Calculated properties

PBEsol+DMFT predicts that the Li(Co) defect in L21 AlFeCo2 (with 12.5% lithium) has a long-time d-shell moment in the paramagnet (maximum over sites) of 2.496 μB and a maximum instantaneous local moment of a d shell of 2.721 μB. PBEsol+DMFT gives the As(Ge) defect in Cr3Ge (space group Pm-3n, #223) (1 out of 8) a long-time d-shell moment in the paramagnet (maximum over sites) of 0.199 μB and a maximum instantaneous local moment of a d shell of 1.962 μB.